First-principles data

film of Y3Si5 on InAlAs2 (001) by r²SCAN with HSE06 band edges (remark: this method failed a lab check: a barrier's change between two contacts on one III–V crystal; this method failed a lab check: a barrier's change between two nitrides or other such compounds on Si or Ge) -> electron barrier height 0.72 eV, hole barrier height 0.64 eV
cubic PbTiO3 (100) with a Rh (100) overlayer by r²SCAN+rVV10 with HSE06 band edges (remark: this method failed a lab check: a barrier's change between two metals on one substrate) -> electron barrier height 0.59 eV, hole barrier height 2.12 eV
ZnSiO3 (010) with a Hf2S (0001) overlayer by r²SCAN+rVV10 with HSE06 band edges (remark: this method failed a lab check: a barrier's change between two metals on one substrate) -> electron barrier height 0.71 eV, hole barrier height 4.84 eV
Zr2Ga on SiGe(110) by r²SCAN with HSE06 band edges (remark: this method failed its lab check) -> electron barrier height 0.49 eV, hole barrier height 0.55 eV